interstitial H in amorphous In-Nb oxide (In:Nb = 5:1), charge -1, as a hydroxyl whose O is bonded to In at 2.13 Å, In at 2.17 Å, with the next O 1.86 Å from H; DFT-r2SCAN (remark: a learned potential made the glass; this method's wavenumbers just missed their lab check); harmonic O–H stretch wavenumber: 3485 cm-1; O–H bond length: 0.975 Å; H Bader charge: 0.58 e
hydrogen interstitial (H_i) in amorphous Sn-Zn oxide with Sn:Zn = 1:1, in charge state +1, bonded as H–O(Sn)2 with O–Sn distances 1.99, 2.20 Å, next O 1.62 Å from H; DFT-r2SCAN (remark: a learned potential made the glass; this method's wavenumbers just missed their lab check); harmonic O–H stretch wavenumber: 2811 cm-1; O–H bond length: 1.012 Å; H Bader charge: 0.64 e
hydrogen interstitial (H_i) in amorphous In-W oxide with In:W = 14:1, charge +1, as a hydroxyl whose O is bonded to In at 2.18 Å, In at 2.38 Å, In at 2.40 Å, In at 2.63 Å, with the next O 1.97 Å from H; DFT-r2SCAN (remark: a learned potential made the glass; this method's wavenumbers just missed their lab check); harmonic O–H stretch wavenumber: 3569 cm-1; O–H bond length: 0.973 Å; H Bader charge: 0.59 e
hydrogen interstitial in a-InGaZnO<sub>4</sub>, in charge state +1, bonded as H–O(In)2 with O–In distances 2.10, 2.14 Å, next O 1.65 Å from H; DFT-r2SCAN (remark: a learned potential made the glass; this method's wavenumbers just missed their lab check); harmonic O–H stretch wavenumber: 3087 cm-1; O–H bond length: 0.995 Å; H Bader charge: 0.62 e